formula	system	functional	remark	impurity segregation energy at its preferred segregation site, relative to its preferred site in bulk iridium (negative if bound) [eV]
fcc Ir Σ3(112)[1-10] symmetric tilt GB with Si solute	1.38 solute atoms per nm²	DFT-PBEsol	the same calculation in r2SCAN missed its lab check	-0.51